Relaxed structures from a DFT study of interstitial F near the interface of amorphous Al2O3 on amorphous InGaZnO4

They can include metastable forms and reference structures, such as a clean host or a free molecule. Learned potentials proposed many of the starting structures, and made any amorphous part.

A periodic cell (Al52FGa20In20O158Zn20, net moment 1 μB), relaxed in HSE06:
271
Lattice="11 0 0 0 11 0 0 0 25.6374" pbc="T T T"
O 7.567 9.462 0.228
O 0.239 9.897 0.223
Ga 8.281 3.731 0.292
In 2.575 3.957 0.488
Zn 6.848 0.216 0.603
O 5.693 7.195 0.636
Zn 3.531 0.535 0.65
O 8.981 5.305 1.05
Ga 5.682 5.314 1.069
In 10.947 6.117 1.111
In 3.574 7.525 1.052
O 1.379 7.694 1.088
In 9.392 9.062 1.073
O 5.837 3.219 1.167
O 3.829 5.404 1.284
O 3.054 2.204 1.617
O 9.047 2.672 1.623
Zn 10.961 2.875 1.606
O 3.328 9.786 1.56
O 0.363 0.944 1.726
Zn 1.453 9.622 1.802
O 5.729 0.284 2.239
O 0.909 4.463 2.166
Ga 5.813 2.078 2.548
O 9.677 7.495 2.522
O 8.836 10.499 2.583
O 6.404 5.571 2.855
Zn 8.459 5.748 2.905
Ga 10.404 0.273 3.127
O 4.35 7.714 3.066
Ga 2.883 2.005 3.416
In 4.325 9.888 3.417
Zn 8.844 2.809 3.539
O 0.444 9.695 3.492
O 1.129 6.704 3.697
O 7.151 1.976 3.823
O 4.633 2.657 3.88
Ga 1.387 4.86 3.942
Ga 10.785 7.935 3.942
Zn 5.049 4.665 3.992
O 2.942 0.333 4.118
O 1.674 2.991 4.332
O 9.284 4.517 4.257
Zn 2.946 7.11 4.265
In 6.072 7.353 4.3
In 7.493 10.888 4.264
O 6.08 9.418 4.393
O 10.108 1.424 4.532
O 3.252 5.165 4.549
Zn 1.653 10.143 5.019
O 7.926 6.929 5.077
O 3.034 8.821 5.132
Ga 5.767 2.374 5.5
O 6.22 4.183 5.537
Zn 0.142 2.887 5.62
O 10.685 8.076 5.734
O 8.8 10.082 5.697
O 0.877 4.867 5.862
O 6.702 0.909 6.043
In 8.269 5.019 5.963
O 5.097 6.826 6.123
In 2.822 4.002 6.325
O 4.184 2.298 6.561
In 9.843 0.492 6.731
Zn 0.351 6.513 6.706
In 8.754 8.209 6.683
O 0.897 10.703 6.734
In 3.933 8.299 6.935
Zn 2.801 0.898 7.068
O 1.538 2.49 7.13
O 9.774 2.58 7.088
O 4.238 10.395 7.299
Zn 5.658 5.39 7.392
O 9.463 6.252 7.372
O 1.82 7.658 7.607
O 7.47 4.443 7.818
In 6.497 10.818 7.762
O 7.094 8.793 7.866
Ga 0.87 9.251 7.9
O 4.003 4.476 7.98
O 8.509 0.424 8.409
Ga 4.437 2.709 8.52
In 8.102 2.575 8.557
O 10.187 8.911 8.555
O 6.096 1.894 8.669
In 0.279 2.991 8.723
Zn 8.592 5.561 9.018
O 4.249 8.338 9.043
O 3.357 1.179 9.108
Ga 3.941 10.241 9.169
O 5.953 6.109 9.299
O 2.027 9.77 9.327
O 0.003 1.052 9.445
O 9.542 3.854 9.641
Zn 2.329 7.674 9.597
In 6.323 8.144 9.692
O 5.716 10.402 9.854
O 1.636 3.821 10.034
Zn 1.696 0.515 10.099
Ga 10.018 7.988 10.169
O 8.38 7.073 10.284
O 4.533 3.43 10.366
Ga 4.751 5.282 10.385
In 9.431 0.227 10.464
O 0.554 7.036 10.454
Zn 6.104 1.316 10.587
O 8.019 1.762 10.668
O 3.236 6.401 10.751
Ga 2.905 2.986 11.176
O 9.824 9.404 11.419
In 1.314 5.373 11.456
O 2.159 1.414 11.715
In 9.282 3.14 11.671
O 3.315 9.261 11.88
Zn 7.571 6.304 12.045
Ga 4.215 7.479 12.038
O 5.876 8.464 11.997
O 5.426 5.918 12.062
O 5.112 1.169 12.21
O 10.146 1.24 12.415
O 10.838 4.285 12.442
O 7.982 4.503 12.447
Zn 4.937 10.275 12.373
O 2.807 4.257 12.48
Ga 0.913 1.236 13.034
Ga 9.825 8.876 13.24
O 8.286 7.775 13.268
Zn 4.323 4.871 13.436
Ga 2.203 8.977 13.356
O 3.21 7.284 13.556
O 0.495 8.014 13.593
Ga 5.827 1.922 13.684
O 7.664 2.052 13.764
Ga 6.686 8.467 13.826
O 1.381 10.656 13.839
O 5.762 3.725 14.005
Al 7.608 3.943 14.08
O 6.231 10.215 14.071
Al 10.893 4.078 14.198
O 0.756 2.485 14.341
F 9.905 5.858 14.424
O 1.239 5.223 14.59
O 9.529 9.985 14.673
In 9.22 1.11 14.827
O 9.289 3.502 14.886
O 7.391 5.503 15.036
Al 0.598 6.898 15.024
O 3.12 9.286 15.044
O 5.685 7.605 15.204
O 4.116 5.708 15.32
O 5.234 1.408 15.395
Al 3.685 7.573 15.361
Al 1.911 10.451 15.585
Al 6.162 10.929 15.687
O 2.979 3.393 15.806
Al 5.799 5.698 15.844
Al 8.777 6.435 15.86
Al 2.517 5.106 15.975
O 2.061 6.973 16.022
Al 1.334 2.488 16.085
O 10.338 7.361 16.145
O 8.115 8.185 16.196
O 7.793 0.311 16.267
O 2.225 0.998 16.257
O 0.441 4.173 16.274
Al 9.793 9.052 16.313
Al 4.522 2.756 16.394
O 0.484 9.76 16.375
O 10.472 1.818 16.557
Al 9.63 3.465 16.746
O 5.675 4.088 16.753
O 5.538 9.736 16.783
Al 6.494 8.176 16.919
O 8.855 5.115 17.132
O 7.958 2.8 17.313
O 4.035 7.7 17.302
O 6.546 6.36 17.397
Al 7.198 4.377 17.611
O 2.754 10.194 17.707
Al 7.827 1.141 17.827
O 2.483 5.189 17.775
O 4.248 1.948 17.925
Al 4.214 9.337 17.859
O 1.491 2.565 18.038
Al 1.017 9.62 18.049
Al 2.613 1.059 18.131
Al 2.658 6.901 18.166
O 10.075 9.136 18.399
O 10.245 3.494 18.52
Al 10.842 1.777 18.638
Al 1.122 4.309 18.579
O 1.32 7.99 18.556
O 6.412 0.514 18.659
O 6.736 8.502 18.695
O 0.838 0.201 18.827
O 9.266 0.821 18.785
O 0.084 5.739 18.848
Al 7.165 6.78 19.133
Al 9.415 5.056 19.183
Al 10.651 7.436 19.181
O 7.426 4.767 19.325
O 8.91 6.84 19.275
Al 5.069 1.524 19.475
O 4.534 9.365 19.635
Al 9.442 10.291 19.628
O 3.403 6.754 19.835
Al 6.349 9.957 19.803
O 3.302 0.904 19.883
O 1.847 4.231 20.284
O 5.911 6.402 20.346
O 0.421 1.906 20.437
O 5.952 2.817 20.438
O 7.966 10.168 20.502
Al 0.946 0.194 20.706
Al 4.785 7.761 20.689
Al 6.114 4.639 20.781
O 2.05 9.762 20.835
O 5.531 0.373 20.89
O 9.723 4.731 20.914
O 0.048 7.5 20.928
Al 3.728 10.489 20.933
Al 2.906 5.494 20.96
O 10.428 10.331 21.042
Al 1.271 3.014 21.44
O 6.157 8.793 21.436
O 4.322 4.593 21.602
Al 0.001 5.81 21.749
Al 1.618 8.164 21.714
Al 6.563 1.683 21.805
O 3.575 8.198 21.976
O 1.768 6.28 22.064
Al 7.552 9.617 22.125
O 8.232 2.349 22.229
O 7.158 4.859 22.292
Al 8.849 4.204 22.372
O 0.96 0.45 22.518
O 2.65 2.462 22.489
O 0.388 3.971 22.598
O 3.818 10.926 22.741
Al 10.573 10.223 22.843
Al 4.101 3.392 22.893
O 6.96 0.111 22.992
O 9.023 9.077 22.971
O 5.576 2.428 23.103
O 9.762 5.954 23.056
O 0.723 8.83 23.242
Al 2.424 0.855 23.291
O 5.013 6.442 23.615
Al 4.126 7.905 23.604
Al 6.561 5.758 23.705
Al 9.262 7.467 23.746
Al 5.314 10.832 23.692
Al 8.674 1.721 23.843
O 9.958 0.517 24.156
O 9.286 3.542 24.18
O 7.565 7.164 24.177
O 5.349 9.129 24.218
Al 0.08 3.906 24.296
O 4.034 3.49 24.665
O 2.814 8.055 24.74
O 2.108 0.528 24.95
Al 5.689 2.661 24.997
Al 1.023 8.388 24.983
O 6.674 4.611 25.096
O 5.158 0.822 25.168
O 7.477 1.957 25.155
O 0.992 5.1 25.19
O 10.243 7.658 25.216
Al 6.542 8.22 25.174
O 0.519 2.547 25.32
Al 0.399 0.726 25.484

A periodic cell (Al104FGa40In40O316Zn40, charge +1), relaxed in HSE06:
541
Lattice="11 11 0 -11 11 0 0 0 25.6374" pbc="T T T"
O -3.426 9.462 0.221
O 7.583 9.47 0.215
O 0.265 9.909 0.23
O 0.248 20.902 0.221
Ga -2.698 3.744 0.303
Ga -2.699 14.763 0.303
In 2.589 3.974 0.482
In 2.585 14.946 0.493
O -5.305 7.185 0.625
O 5.7 7.205 0.636
Zn -4.095 11.228 0.641
Zn 6.912 11.226 0.665
Zn 3.553 11.546 0.68
Zn -7.484 11.562 0.651
In -7.427 7.517 1.046
In -1.592 9.075 1.044
O -2.019 5.321 1.069
In -0.047 6.131 1.134
In 3.585 7.533 1.071
O 1.393 7.709 1.11
Ga -5.307 16.324 1.071
O -2.01 16.335 1.07
Ga 5.686 16.304 1.063
In -0.04 17.134 1.15
O 1.387 18.712 1.105
In -1.597 20.068 1.056
O -5.165 14.233 1.163
O 5.85 14.216 1.177
O 3.841 5.413 1.284
O 3.835 16.396 1.281
O -1.92 2.679 1.616
Zn -0.005 2.884 1.61
O -7.665 9.818 1.559
O 3.343 9.807 1.591
O -7.953 13.227 1.617
O 3.065 13.21 1.646
O -1.915 13.696 1.61
Zn -0.006 13.891 1.619
O 0.378 0.949 1.713
O 0.393 11.962 1.728
Zn -9.542 9.648 1.806
Zn 1.464 9.642 1.821
O 0.92 4.48 2.173
O 0.928 15.476 2.19
O -5.181 11.293 2.318
O 5.807 11.286 2.328
O -1.334 7.531 2.509
O -2.183 10.564 2.478
O 8.796 10.552 2.501
O -1.34 18.531 2.528
Ga -5.176 13.117 2.555
Ga 5.816 13.104 2.578
O -4.616 5.562 2.848
Zn -2.547 5.79 2.925
O -4.602 16.588 2.857
Zn -2.55 16.801 2.921
O -6.692 7.706 3.041
O 4.318 7.712 3.083
Ga -0.623 11.293 3.087
Ga 10.364 11.292 3.079
In -6.714 9.892 3.429
Ga 2.855 13.02 3.445
Ga -8.136 13.052 3.42
Zn -2.146 2.848 3.522
O 0.421 9.727 3.491
In 4.282 9.885 3.472
Zn -2.137 13.88 3.519
O 0.41 20.725 3.475
O 1.089 6.726 3.695
O 1.074 17.721 3.717
O 7.163 13.044 3.839
O -3.819 13.059 3.792
Ga -0.239 7.974 3.934
O -6.379 13.69 3.865
O 4.609 13.664 3.893
Ga 1.368 4.885 3.954
Zn -5.974 15.694 3.988
Zn 5.005 15.674 3.979
Ga 1.371 15.878 3.971
Ga -0.248 18.981 3.957
In -3.615 10.918 4.111
O 2.912 11.347 4.141
O -8.067 11.377 4.099
In -4.968 7.335 4.241
In 7.39 10.908 4.166
Zn 2.899 18.128 4.241
O 1.65 3.022 4.35
O -1.691 4.542 4.258
Zn 2.9 7.127 4.269
In 6.031 7.345 4.316
O -1.689 15.57 4.266
O -4.966 9.393 4.398
O 6.027 9.402 4.44
O 1.661 14.013 4.379
O -0.885 1.452 4.484
O -0.87 12.468 4.483
O 3.233 5.194 4.558
O 3.227 16.192 4.571
O -3.095 6.9 4.978
Zn -9.37 10.216 4.983
Zn 1.617 10.172 5.042
O 2.985 8.83 5.147
O -8.004 8.867 5.059
O -3.095 17.94 5.053
O -2.248 10.085 5.486
Ga -5.279 13.429 5.495
Ga 5.71 13.402 5.52
O -4.791 15.221 5.525
O 6.169 15.211 5.533
O 8.739 10.083 5.556
Zn 0.141 2.975 5.661
O -0.369 8.123 5.726
Zn 0.15 13.976 5.682
O -0.362 19.144 5.75
O 0.869 4.935 5.874
In -2.745 5.01 5.946
O -4.383 11.915 5.926
O 0.882 15.92 5.895
O 6.577 11.881 5.982
In -2.745 16.04 5.96
O -5.916 6.854 6.088
O 5.085 6.852 6.16
In 2.805 4.075 6.369
In 2.808 15.05 6.386
In -2.345 8.234 6.525
In -1.22 11.553 6.463
In 9.781 11.559 6.503
O 4.145 13.337 6.606
O -6.846 13.359 6.565
In -2.323 19.245 6.627
Zn 0.284 6.561 6.713
O -10.146 10.793 6.674
O 0.832 10.752 6.737
Zn 0.324 17.572 6.7
In -7.07 8.361 6.846
O -1.259 2.623 7.032
In 3.88 8.303 6.952
Zn 2.757 11.943 7.13
Zn -8.247 11.988 7.062
O -1.241 13.618 7.053
O 1.504 2.575 7.175
O -6.789 10.45 7.226
O 1.513 13.552 7.213
Zn -5.36 5.399 7.343
O 4.17 10.398 7.328
O -1.611 6.327 7.357
O -1.551 17.315 7.382
Zn -5.342 16.445 7.46
O 1.806 18.762 7.512
O 1.727 7.718 7.622
In -4.588 10.848 7.64
In 6.392 10.806 7.712
O -3.561 4.437 7.772
O -3.905 8.847 7.787
O -3.535 15.476 7.806
Ga 0.86 20.344 7.838
O 7.105 8.809 7.92
Ga 0.837 9.336 7.946
O 4.004 4.526 7.994
O 4.007 15.505 8.039
O -2.537 11.456 8.13
O 8.445 11.45 8.173
In -2.917 13.576 8.503
In 8.084 13.571 8.512
Ga -6.575 13.764 8.548
O -4.908 12.922 8.647
Ga 4.411 13.715 8.582
O -0.824 20.151 8.602
O -0.853 9.094 8.673
O 6.08 12.907 8.699
In 0.236 3.054 8.79
In 0.22 13.991 8.804
O -6.729 8.393 8.947
Zn -2.446 5.53 8.998
O 4.208 8.315 9.045
Zn -2.375 16.515 9.031
Ga -7.061 10.304 9.107
O -7.64 12.21 9.076
O 3.337 12.18 9.137
O -5.034 6.136 9.238
O -8.957 9.85 9.248
Ga 3.897 10.207 9.216
O 5.948 6.097 9.376
O 1.99 9.784 9.379
O -0.034 1.133 9.54
Zn 2.42 18.777 9.481
O -1.57 3.81 9.636
Zn 2.257 7.567 9.572
In -4.663 8.166 9.613
O -0.015 12.101 9.62
In 6.296 8.114 9.744
O -1.574 14.734 9.699
O -5.274 10.412 9.766
O 5.695 10.384 9.828
O 1.656 3.894 10.012
In -1.622 10.909 9.951
In 9.384 10.962 10.013
Zn -9.32 11.551 10.081
O 1.59 14.893 10.072
Ga -0.895 19.015 10.098
O -2.672 7.078 10.223
Ga -1.007 7.917 10.151
Zn 1.701 11.529 10.177
Ga 4.774 16.296 10.319
O -2.463 18.047 10.252
O 0.701 18.206 10.259
O 0.467 6.913 10.393
O -6.494 14.432 10.384
O 4.479 14.461 10.416
Ga 4.728 5.288 10.485
Zn -4.882 12.262 10.545
Zn 6.138 12.229 10.583
O -2.927 12.434 10.606
O 8.086 12.508 10.612
O 3.315 17.48 10.674
O 3.163 6.403 10.775
Ga 2.849 3.011 11.181
Ga 2.836 14.079 11.235
O -1.256 9.383 11.319
In 1.436 16.585 11.34
O -1.17 20.418 11.343
In 1.194 5.317 11.604
In -1.8 2.845 11.731
O -8.822 12.388 11.696
O -7.594 9.311 11.847
O 2.17 12.473 11.761
In -1.915 13.804 11.774
O 3.39 9.351 11.902
O -0.548 16.362 11.935
O -5.536 5.922 12.008
Zn -3.423 6.264 11.965
Ga -6.716 7.515 11.987
Ga 4.17 7.463 12.044
O 5.888 8.429 11.958
O -5.072 8.49 11.95
Zn -2.516 17.19 12.065
O 5.252 5.892 12.169
O -5.752 12.203 12.243
O -0.049 3.656 12.269
O 5.246 12.186 12.262
O -2.89 4.505 12.402
Zn -5.988 10.317 12.387
Zn 5.034 10.281 12.431
O -3.055 15.425 12.414
O -0.333 15.047 12.504
O 2.741 15.392 12.52
O 2.769 4.185 12.557
O -0.883 1.04 12.8
O -0.835 12.245 12.821
Ga 0.944 1.243 13.04
Ga -1.21 8.899 13.096
Ga 0.987 12.258 13.13
O -2.697 7.726 13.223
Ga -1.143 20.025 13.172
Ga -8.686 9.068 13.323
O -2.578 18.773 13.256
O 0.53 8.276 13.442
Ga 2.277 9.109 13.37
Zn 4.349 15.92 13.417
Zn 4.275 4.826 13.49
O 3.294 18.291 13.507
O 0.566 19.211 13.495
O 0.573 5.596 13.643
O 3.162 7.353 13.56
Ga 6.709 8.32 13.721
Ga -5.095 13 13.719
Ga 5.93 13.026 13.702
Ga -4.296 8.429 13.77
O -3.238 13.161 13.814
O 7.775 13.171 13.797
O -9.451 10.706 13.883
O 1.509 10.742 13.973
O 5.849 14.834 14.017
F 0.668 16.664 14.014
Al -3.241 4.034 14.062
Al 0.073 3.968 14.054
O 6.291 10.093 14.069
O -4.738 10.174 14.078
O -5.184 14.786 14.132
Al -3.328 15.04 14.109
O 0.989 2.479 14.35
O 1.038 13.618 14.312
Al 0.03 15.046 14.335
O -1.523 9.938 14.564
Al 0.657 6.961 14.65
O 9.554 9.934 14.72
O -1.551 3.777 14.845
In -1.722 12.043 14.799
In 9.307 12.062 14.807
O -1.625 14.848 14.939
Al 0.659 18.163 14.919
O -3.517 5.551 15.041
O -7.843 9.207 15.08
O -3.548 16.579 15.057
O -5.253 7.581 15.212
O 5.721 7.565 15.213
O 3.094 9.223 15.15
Al -7.282 7.498 15.334
O 4.09 5.681 15.378
Al 3.61 7.488 15.351
O -5.696 12.406 15.401
O 5.317 12.408 15.373
O 4.148 16.675 15.369
O -0.803 7.226 15.59
Al -9.017 10.415 15.617
Al 6.194 10.878 15.648
Al 1.937 10.414 15.723
Al -4.808 10.902 15.684
O 3.069 3.379 15.848
Al -5.147 5.64 15.825
O 1.946 6.756 15.794
Al -5.199 16.665 15.82
O 2.051 17.788 15.836
O -0.823 18.214 15.792
O 3.092 14.384 15.87
Al -1.178 8.959 16.014
Al 1.412 2.497 16.091
O 0.671 4.242 16.095
Al 2.439 5.027 16.114
Al -2.353 6.471 16.059
Al 1.406 13.53 16.107
O 0.702 15.282 16.104
Al 2.525 16.04 16.137
O -3.173 11.292 16.244
O 7.813 11.301 16.223
Al -2.436 17.485 16.155
O -8.759 11.963 16.312
O 2.213 12.001 16.328
Al -1.199 19.983 16.252
O 0.568 20.534 16.329
O -2.809 8.233 16.357
O 8.13 8.25 16.374
O 0.424 9.666 16.409
O -0.497 12.89 16.405
Al -6.405 13.741 16.421
Al 4.615 13.717 16.425
O -0.46 1.853 16.489
Al -1.16 3.564 16.665
Al -1.307 14.5 16.749
O -5.448 9.717 16.796
O 5.501 9.741 16.791
O -5.284 15.096 16.812
O 5.765 15.062 16.782
Al -4.48 8.186 16.942
Al 6.453 8.198 16.924
O -2.058 5.127 17.198
O 8.091 13.791 17.246
O -6.996 7.652 17.318
O 3.958 7.652 17.307
O -2.984 13.776 17.3
O -2.122 16.101 17.254
O -4.331 6.363 17.356
O -4.339 17.369 17.364
Al -3.7 4.3 17.629
O -8.227 10.145 17.706
O 2.693 10.154 17.689
Al -3.774 15.306 17.676
Al 4.163 9.307 17.848
Al -3.119 12.107 17.81
Al 7.882 12.14 17.772
O 2.518 5.189 17.88
Al -6.767 9.296 17.873
O -6.7 12.91 17.938
O 4.278 12.909 17.94
O 2.531 16.2 17.899
Al 1.048 20.561 18.047
O 1.546 2.555 18.06
Al 0.948 9.571 18.123
Al -8.354 12.035 18.144
O 1.509 13.579 18.077
Al 2.614 12.046 18.166
Al 2.719 6.86 18.34
Al 2.75 17.876 18.341
O -0.858 20.082 18.395
O -0.669 3.501 18.5
O -0.715 14.48 18.522
Al -0.116 1.767 18.606
O 1.367 7.937 18.576
O -0.805 9.086 18.637
O 6.474 11.528 18.648
Al 1.139 15.305 18.649
O 1.366 18.931 18.572
Al 1.15 4.281 18.653
O -4.263 8.469 18.722
O 6.688 8.476 18.709
O -4.53 11.493 18.666
O 9.319 11.79 18.73
Al -0.115 12.785 18.725
O -10.141 11.166 18.797
O -1.674 11.801 18.77
O 0.125 5.733 18.918
O 0.866 11.209 18.86
O 0.084 16.728 18.852
Al -1.535 5.033 19.218
Al -3.793 6.757 19.152
Al -1.574 16.043 19.218
Al -3.821 17.785 19.161
Al -0.315 18.415 19.239
O -3.535 4.729 19.334
O -2.057 6.813 19.325
Al -0.308 7.423 19.3
O -2.075 17.842 19.311
O -3.559 15.742 19.37
Al -5.892 12.487 19.488
Al 5.106 12.496 19.48
O 4.523 9.349 19.629
Al 9.475 10.272 19.599
O -6.439 9.33 19.651
Al -1.522 10.298 19.694
Al -4.621 9.939 19.819
Al 6.361 9.956 19.784
O -7.67 11.862 19.89
O 3.323 11.878 19.901
O 3.45 6.728 19.951
O 3.46 17.739 19.956
O 0.45 1.887 20.417
O 1.875 4.22 20.351
O -5.053 6.371 20.35
O 5.934 6.384 20.366
O 1.853 15.253 20.355
O 7.995 10.134 20.468
O -3.014 10.17 20.528
O 0.449 12.915 20.486
O -5.022 13.788 20.458
O 5.973 13.796 20.454
Al 4.828 7.761 20.737
Al -10.03 11.174 20.684
Al -6.148 7.749 20.753
O -8.938 9.737 20.83
Al 0.972 11.194 20.754
Al -4.866 15.616 20.811
Al 6.146 15.612 20.793
O -1.24 4.697 20.947
O 2.047 9.748 20.859
O -5.441 11.339 20.897
O 5.563 11.346 20.878
O -1.24 15.711 20.94
O 0.094 7.465 21.025
Al -7.251 10.446 20.954
Al 3.74 10.455 20.956
O 0.1 18.463 20.964
O -0.55 21.314 21.024
Al 2.94 5.459 21.059
O -0.57 10.396 21.121
Al 2.943 16.475 21.063
O 6.185 8.788 21.437
Al 1.283 2.972 21.466
O -4.789 8.765 21.462
Al 1.3 14.01 21.499
O 4.366 4.556 21.641
O 4.363 15.564 21.64
Al 0.053 5.763 21.814
Al 1.651 8.16 21.782
Al -4.406 12.653 21.823
Al 6.591 12.659 21.812
Al 0.047 16.782 21.804
Al 1.653 19.164 21.755
O -7.386 8.252 22
O 3.605 8.251 22.004
Al 7.584 9.613 22.108
O 1.814 17.29 22.147
O 1.821 6.268 22.153
Al -3.412 9.612 22.155
O 8.253 13.34 22.239
O -3.823 4.847 22.305
O -2.745 13.344 22.253
O -3.822 15.851 22.313
Al -2.139 4.189 22.392
Al -2.136 15.203 22.395
O -10.023 11.449 22.495
O -8.325 13.437 22.498
O 2.685 13.459 22.517
O 0.429 3.957 22.625
O 1.003 11.463 22.56
O 0.43 14.991 22.64
O -7.155 10.921 22.757
O 3.862 10.936 22.757
Al -0.408 21.224 22.832
Al -0.398 10.24 22.898
Al -6.872 14.346 22.912
Al 4.144 14.362 22.922
O -1.944 9.072 23.003
O 9.05 9.07 22.959
O -4.017 11.101 23.012
O 6.993 11.102 22.985
O -1.215 5.925 23.093
O -5.404 13.38 23.126
O 5.603 13.382 23.126
O -1.224 16.945 23.075
O 0.76 8.851 23.28
Al -8.562 11.833 23.288
Al 2.471 11.854 23.323
O 0.748 19.844 23.252
O -5.968 6.456 23.582
O 5.031 6.458 23.592
Al -6.854 7.921 23.626
Al 4.149 7.924 23.629
Al -4.426 5.757 23.71
Al -5.664 10.843 23.725
Al 5.354 10.844 23.721
Al -4.426 16.766 23.713
Al -1.716 7.452 23.76
Al -1.724 18.466 23.752
Al -2.303 12.73 23.872
Al 8.691 12.714 23.855
O 9.981 11.516 24.147
O -1.7 3.535 24.191
O -3.417 7.159 24.183
O -5.636 9.134 24.237
O 5.37 9.138 24.23
O -1.014 11.534 24.189
O -1.69 14.547 24.199
O -3.42 18.171 24.179
Al 0.089 3.914 24.317
Al 0.097 14.928 24.332
O -6.943 14.48 24.673
O 4.065 14.472 24.685
O 2.822 19.053 24.748
O 2.837 8.062 24.763
O -8.888 11.52 24.943
Al 1.048 8.394 25.011
O 2.145 11.534 24.978
Al -5.293 13.647 25.019
Al 5.718 13.642 25.024
Al 1.031 19.393 24.995
O -4.314 4.606 25.099
O -4.303 15.627 25.107
O 0.996 5.114 25.206
O -0.731 7.658 25.224
Al -4.443 8.217 25.18
Al 6.56 8.228 25.18
O -5.819 11.814 25.216
O 5.196 11.808 25.217
O 7.503 12.95 25.173
O -3.505 12.962 25.175
O 1.003 16.124 25.222
O -0.738 18.659 25.216
O 0.541 2.551 25.321
O 0.573 13.566 25.331
Al 0.407 0.731 25.479
Al 0.435 11.741 25.5
